Calculated properties

## HfSeTe₃ in Ama2
r2SCAN results
bulk modulus K: 32 GPa

## NaLiB2C2 in Pmm2
r2SCAN results
bulk modulus K: 150 GPa

## AgBa₂CuO₄ in P4/mmm
LDA results
bulk modulus K: 120 GPa

## Au₃Co₂Fe₂Ni₅ in Cm
EAM (force field) results
bulk modulus K: 142 GPa

## Co₃Ru₇ in P6̄m2
PBEsol results
bulk modulus K: 304 GPa

## MnNiRh₄Se₁₂ in P1̄
MACE-MPA-0 (machine-learned potential) results
bulk modulus K: 79 GPa

## AlZn₃ in R3̄m
SevenNet-0 (machine-learned potential) results
bulk modulus K: 73 GPa

## CCr₂Si₂Y₂ in C2/m
PBEsol results
bulk modulus K: 144 GPa

## SrRhAs in P213
MACE-MPA-0 (machine-learned potential) results
bulk modulus K: 74 GPa

## BiSc₂Te in C2/m
PET-MAD-S 1.6 (machine-learned potential) results
bulk modulus K: 59 GPa

## AsGeHgP in Cc
MACE-MPA-0 (machine-learned potential) results
bulk modulus K: 56 GPa

## ordered In₀.₅Ga₀.₅S₀.₂₅Se₀.₇₅ in Pm
rev-vdW-DF2 results
bulk modulus K: 27 GPa